r2SCAN meta-GGA gives InGaZnO4:Zr (R3m, 25% substitution on the In site, [Zr] = 3.1×10²¹ cm⁻³) (layered Ga/Zn ordering, periodically repeated neutral impurities, r2SCAN lattice of the pure host crystal, spin-orbit coupling not included) (remark: not checked against measurements) a shift of the valence band edge on doping (aligned at the host's cores) of -0.017 eV, a spectral weight kept by the valence band edge of 98 %, a share of the valence band edge on Zr of 0.0 %, a shift of the conduction band edge on doping (aligned at the host's cores) of 0.160 eV, a spectral weight kept by the conduction band edge of 93 % and a share of the conduction band edge on Zr of 1.7 %.
ωB97M-V//ωB97X-D3(BJ) predicts that the gas-phase dissociative electron attachment e⁻ + AlCl2(NH3) → AlCl(NH3) + Cl⁻ (remark: not checked against measurements) has a thermochemical threshold energy at 0 K of -0.04 eV.
HSE06 hybrid DFT gives AlN (wurtzite), La content 16.7% of all cation sites, La in alternate (0001) layers only (fully relaxed Al40La8N48 supercell, single-domain) (remark: not checked against measurements) a piezoelectric constant e33 of 1.13 C/m², a piezoelectric constant e31 of -0.47 C/m², a piezoelectric constant e15 of -0.54 C/m² and a piezoelectric constant e31,f of a clamped film of -0.84 C/m².
RPBE//r2SCAN+rVV10 gives the removal of one surface atom as SiF4(g) on initially bare NiSi(010), in the setting Pnma, whose b is the shortest axis, after adsorbing 14.2 F per nm² (1.13 nm² cell) (remark: not checked against measurements; a rebuilt layer, which a real surface needn't reach; an upper bound; the starting surface has a lower form) a removal energy (at the easiest site found, with any ligands taken from the surface) of -0.07 eV.
HSE06 on r2SCAN+rVV10 geometries predicts that the P21/c monoclinic phase of HfO2 with Al dopants at 6.25% of cation sites and charge-neutralizing O vacancies at 1.56% of sites (epitaxially strained to the (111) plane of the polar phase at +1% biaxial strain, in its own lowest-energy orientation, single Hf30Al2O63 SQS) (remark: not checked against measurements; the monoclinic phase is strongly distorted) has a highest filled level relative to the polar Pca21 film's (aligned at the anions) of -0.17 eV and a lowest empty level relative to the polar Pca21 film's (aligned at the anions) of 0.35 eV.
PBE0-D3(BJ)/SMD//B3LYP-D4 predicts that the oxidation of the Si–Ge bond in the SiGe cluster model SiH(SiH3)2-GeH3 by H2O2 in aqueous solution (extra explicit H2O: 3, etchant: 1 mol/L, reaction type: multistep oxidation) (remark: this method missed its lab check; ωB97M-V's barriers for Ge and SiGe are far above those from measured etch rates) has a Gibbs energy barrier at 25 °C (largest rise from the reactants or any minimum reached first) of 122.9 kJ/mol and a log10 of the Eyring rate per bond in s⁻¹ (25 °C, 1 mol/L of etchant) of -8.7.
scalar-relativistic ωB97M-V predicts that an isolated neutral Zn–Kr atom pair (lowest electronic state found, head-on collision, vs. center-of-mass energy) (remark: not checked against measurements) has a distance of closest approach (at 1 eV) of 2.430 Å, a distance of closest approach (at 3 eV) of 2.030 Å, a distance of closest approach (at 10 eV) of 1.645 Å, a distance of closest approach (at 30 eV) of 1.343 Å, a distance of closest approach (at 100 eV) of 1.042 Å and a distance of closest approach (at 300 eV) of 0.811 Å.
RPBE gives Re grown pseudomorphically on the clean (100) surface of cubic TaN (remark: the same calculation in r2SCAN+rVV10 missed its lab check on wetting; depends on the slab's thickness, as the crystal is unstable; includes a change of the substrate itself; a soft, vacancy-free slab, unlike the real crystal; the slab's layers can slide, which moves energies by 0.2 eV) an energy per atom to add monolayer 1 from the unstrained bulk metal (negative if it wets) of 1.76 eV, a change in surface energy from the first monolayer, against the bulk metal of 2.93 J/m² and a binding energy per atom of the first monolayer against free atoms (positive if bound) of 5.29 eV.
PBE0-D3(BJ)//ωB97X-D3(BJ) predicts that the LaO + F channel of gas-phase LaOF dissociation (remark: not checked against measurements) has a bond dissociation energy at 0 K of 6.01 eV.
r2SCAN meta-GGA gives an In atom (bonded to 6 O; 3.78 Å from the defect) at an O vacancy holding two H (charge 0; as two H on metals; the missing O was bonded to 2 In and 2 Zn; nearest metals In at 2.0 Å, Zn at 2.2 Å, In at 2.3 Å, Zn at 2.5 Å and Zn at 3.5 Å) in low-density amorphous InGaZnO4 (5.53 g/cm³) (remark: not checked against measurements; a learned potential made the glass; with the core hole its sign may differ) an initial-state In 1s binding-energy shift (relative to its element's mean in the defect-free film) of -0.31 eV and an initial-state In 1s binding-energy shift (relative to the same atom without the defect) of -0.07 eV.
r2SCAN+rVV10 gives the band of the rock of NH2 bonded to Al (mixed with the torsion of NH2 bonded to Al; the 2nd highest in wavenumber of 3 such; 2 modes per cell) on (0001) surface of AlN with three quarters of the outermost aluminum atoms bonded to NH2 and the remainder to NH3 (slab model with a cell area of 1.0 nm²) (remark: the slab has an unscreened polarization field) a harmonic wavenumber (intensity-weighted mean) of 758 cm-1.
PBEsol on rescaled r2SCAN geometries (VASP) predicts that substitutional S on the Si site at the I3 (T2) (0001) stacking fault in Si [P6_3/mmc, #194] (charge state 0) (remark: not checked against measurements) has a segregation energy (on the site nearest the fault plane, negative if bound) of 0.090 eV and a segregation energy (on the lowest site near the fault, negative if bound) of -0.017 eV.